According to r2SCAN, monoclinic Ni4Sb (C2/m, no. 12) has a ρ_calc of 9.76 g/cm3, a cohesion energy of 4.29 eV/atom and a density of states at the Fermi energy of 0.829 per eV per atom.
According to HSE06, rhombohedral lithium chlorate (R-3, no. 148) has a calculated band gap Eg of 6.50 eV.